First-principles data

DFT (r2SCAN) run on ordered PtIn₀.₅Ga₁.₅ (#26) finished: unscreened intraband plasma energy = 5.59 eV, minimum unscreened plasma energy over polarizations = 4.56 eV, lowest plasmon energy ħω_pl = 14.87 eV, Q_LSP (−ε′/ε″) at 633 nm = 0.47, percentage of solar radiation absorbed by an opaque slab = 32 %, visible transmittance T_vis at a film thickness of 10 nm = 26 %
DFT (r2SCAN) run on Au₆Zn₂In (#12) finished: unscreened intraband plasma energy = 7.13 eV, minimum unscreened plasma energy over polarizations = 6.27 eV, Q_LSP (−ε′/ε″) at 633 nm = 1.0, percentage of solar radiation absorbed by an opaque slab = 23 %, visible transmittance T_vis at a film thickness of 10 nm = 26 %, spectral width of the indefinite-permittivity range = 0.00 eV
DFT (r2SCAN) run on BaSrGa2Ge2 (P63/mmc) finished: unscreened intraband plasma energy = 3.17 eV, minimum unscreened plasma energy over polarizations = 3.08 eV, lowest plasmon energy ħω_pl = 11.70 eV, percentage of solar radiation absorbed by an opaque slab = 57 %, visible transmittance T_vis at a film thickness of 10 nm = 27 %, spectral width of the indefinite-permittivity range = 0.00 eV
DFT (r2SCAN) run on Ba2CaPd2 (Immm) finished: unscreened intraband plasma energy = 2.89 eV, minimum unscreened plasma energy over polarizations = 2.47 eV, lowest plasmon energy ħω_pl = 5.35 eV, Q_LSP (−ε′/ε″) at 633 nm = 0.08, percentage of solar radiation absorbed by an opaque slab = 50 %, visible transmittance T_vis at a film thickness of 10 nm = 41 %
DFT (r2SCAN) run on SrCuGaSi2 (I-4m2) finished: unscreened intraband plasma energy = 3.78 eV, minimum unscreened plasma energy over polarizations = 3.18 eV, lowest plasmon energy ħω_pl = 14.24 eV, percentage of solar radiation absorbed by an opaque slab = 46 %, visible transmittance T_vis at a film thickness of 10 nm = 19 %, spectral width of the indefinite-permittivity range = 0.05 eV
DFT (r2SCAN) run on Cu₂Ag₃Zn₇ (#10) finished: unscreened intraband plasma energy = 6.96 eV, minimum unscreened plasma energy over polarizations = 6.25 eV, lowest plasmon energy ħω_pl = 11.19 eV, Q_LSP (−ε′/ε″) at 633 nm = 0.92, percentage of solar radiation absorbed by an opaque slab = 24 %, visible transmittance T_vis at a film thickness of 10 nm = 20 %
DFT (r2SCAN) run on YMgPd2Ga2 (P-3m1) finished: unscreened intraband plasma energy = 6.04 eV, minimum unscreened plasma energy over polarizations = 5.16 eV, lowest plasmon energy ħω_pl = 13.57 eV, Q_LSP (−ε′/ε″) at 633 nm = 1.2, percentage of solar radiation absorbed by an opaque slab = 31 %, visible transmittance T_vis at a film thickness of 10 nm = 47 %
DFT (r2SCAN) run on LaPdAuGa2 (P4/nmm) finished: unscreened intraband plasma energy = 4.38 eV, minimum unscreened plasma energy over polarizations = 2.59 eV, lowest plasmon energy ħω_pl = 12.98 eV, Q_LSP (−ε′/ε″) at 633 nm = 0.37, percentage of solar radiation absorbed by an opaque slab = 36 %, visible transmittance T_vis at a film thickness of 10 nm = 32 %
DFT (r2SCAN) run on CaLaMg₂ (#123) finished: unscreened intraband plasma energy = 2.38 eV, minimum unscreened plasma energy over polarizations = 2.00 eV, lowest plasmon energy ħω_pl = 10.15 eV, Q_LSP (−ε′/ε″) at 633 nm = 0.43, percentage of solar radiation absorbed by an opaque slab = 37 %, visible transmittance T_vis at a film thickness of 10 nm = 34 %
DFT (r2SCAN) run on Ca₃Hf₂TiAs₆ (#12) finished: unscreened intraband plasma energy = 2.24 eV, minimum unscreened plasma energy over polarizations = 1.88 eV, lowest plasmon energy ħω_pl = 16.89 eV, percentage of solar radiation absorbed by an opaque slab = 58 %, visible transmittance T_vis at a film thickness of 10 nm = 44 %, spectral width of the indefinite-permittivity range = 0.00 eV
DFT (r2SCAN) run on CuIn5 (I4/mcm) finished: unscreened intraband plasma energy = 6.40 eV, minimum unscreened plasma energy over polarizations = 5.66 eV, lowest plasmon energy ħω_pl = 11.58 eV, Q_LSP (−ε′/ε″) at 633 nm = 1.7, percentage of solar radiation absorbed by an opaque slab = 15 %, visible transmittance T_vis at a film thickness of 10 nm = 14 %
DFT (r2SCAN) run on LaPdAgAu (R3m) finished: unscreened intraband plasma energy = 4.20 eV, minimum unscreened plasma energy over polarizations = 2.89 eV, lowest plasmon energy ħω_pl = 10.08 eV, Q_LSP (−ε′/ε″) at 633 nm = 0.25, percentage of solar radiation absorbed by an opaque slab = 42 %, visible transmittance T_vis at a film thickness of 10 nm = 37 %
DFT (r2SCAN) run on Sr₂Pd₆Bi (#12) finished: unscreened intraband plasma energy = 3.68 eV, minimum unscreened plasma energy over polarizations = 3.14 eV, Q_LSP (−ε′/ε″) at 633 nm = 0.35, percentage of solar radiation absorbed by an opaque slab = 42 %, visible transmittance T_vis at a film thickness of 10 nm = 36 %, spectral width of the indefinite-permittivity range = 0.00 eV
DFT (r2SCAN) run on Y₃Rh₂Si₄ (#12) finished: unscreened intraband plasma energy = 2.88 eV, minimum unscreened plasma energy over polarizations = 2.15 eV, lowest plasmon energy ħω_pl = 16.37 eV, percentage of solar radiation absorbed by an opaque slab = 48 %, visible transmittance T_vis at a film thickness of 10 nm = 30 %, spectral width of the indefinite-permittivity range = 0.00 eV
DFT (r2SCAN) run on Mg₆NiAg₂ (#189) finished: unscreened intraband plasma energy = 5.77 eV, minimum unscreened plasma energy over polarizations = 5.01 eV, lowest plasmon energy ħω_pl = 10.51 eV, Q_LSP (−ε′/ε″) at 633 nm = 0.83, percentage of solar radiation absorbed by an opaque slab = 21 %, visible transmittance T_vis at a film thickness of 10 nm = 20 %
DFT (r2SCAN) run on MgIn₂Sn (#99) finished: unscreened intraband plasma energy = 8.30 eV, minimum unscreened plasma energy over polarizations = 7.85 eV, lowest plasmon energy ħω_pl = 11.83 eV, Q_LSP (−ε′/ε″) at 633 nm = 1.8, percentage of solar radiation absorbed by an opaque slab = 13 %, visible transmittance T_vis at a film thickness of 10 nm = 13 %
DFT (r2SCAN) run on Cu3As (Pmmn) finished: unscreened intraband plasma energy = 3.64 eV, minimum unscreened plasma energy over polarizations = 3.23 eV, lowest plasmon energy ħω_pl = 17.12 eV, Q_LSP (−ε′/ε″) at 633 nm = 0.02, percentage of solar radiation absorbed by an opaque slab = 39 %, visible transmittance T_vis at a film thickness of 10 nm = 15 %
DFT (r2SCAN) run on FeCo₆Ge (#187) finished: unscreened intraband plasma energy = 4.57 eV, minimum unscreened plasma energy over polarizations = 4.27 eV, Q_LSP (−ε′/ε″) at 633 nm = 0.26, percentage of solar radiation absorbed by an opaque slab = 33 %, visible transmittance T_vis at a film thickness of 10 nm = 16 %, mean imaginary part of the interband dielectric function from 800 to 2500 nm = 53
DFT (r2SCAN) run on Ba4Mg3Au (P4/mmm) finished: unscreened intraband plasma energy = 3.78 eV, minimum unscreened plasma energy over polarizations = 3.69 eV, lowest plasmon energy ħω_pl = 8.26 eV, Q_LSP (−ε′/ε″) at 633 nm = 0.03, percentage of solar radiation absorbed by an opaque slab = 43 %, visible transmittance T_vis at a film thickness of 10 nm = 36 %
DFT (r2SCAN) run on MgIr₄Ga₃ (#123) finished: unscreened intraband plasma energy = 5.60 eV, minimum unscreened plasma energy over polarizations = 5.40 eV, lowest plasmon energy ħω_pl = 19.96 eV, percentage of solar radiation absorbed by an opaque slab = 46 %, visible transmittance T_vis at a film thickness of 10 nm = 29 %, spectral width of the indefinite-permittivity range = 0.00 eV
DFT (r2SCAN) run on Ag₄Au₂In₃ (#2) finished: unscreened intraband plasma energy = 7.16 eV, minimum unscreened plasma energy over polarizations = 6.42 eV, lowest plasmon energy ħω_pl = 9.71 eV, Q_LSP (−ε′/ε″) at 633 nm = 1.1, percentage of solar radiation absorbed by an opaque slab = 21 %, visible transmittance T_vis at a film thickness of 10 nm = 23 %
DFT (r2SCAN) run on Sc2Ni3Si4 (Cmce) finished: unscreened intraband plasma energy = 2.94 eV, minimum unscreened plasma energy over polarizations = 2.72 eV, lowest plasmon energy ħω_pl = 18.68 eV, percentage of solar radiation absorbed by an opaque slab = 45 %, visible transmittance T_vis at a film thickness of 10 nm = 27 %, spectral width of the indefinite-permittivity range = 0.00 eV
DFT (r2SCAN) run on SrPd6Pt6 (Immm) finished: unscreened intraband plasma energy = 3.76 eV, minimum unscreened plasma energy over polarizations = 3.32 eV, Q_LSP (−ε′/ε″) at 633 nm = 0.67, percentage of solar radiation absorbed by an opaque slab = 29 %, visible transmittance T_vis at a film thickness of 10 nm = 24 %, spectral width of the indefinite-permittivity range = 0.00 eV
DFT (r2SCAN) run on Ag₂SF (#74) finished: unscreened intraband plasma energy = 3.32 eV, minimum unscreened plasma energy over polarizations = 1.90 eV, lowest plasmon energy ħω_pl = 2.36 eV, energy width of the transparent range above the plasmon = 0.52 eV, Q_LSP (−ε′/ε″) at 633 nm = 0.51, percentage of solar radiation absorbed by an opaque slab = 55 %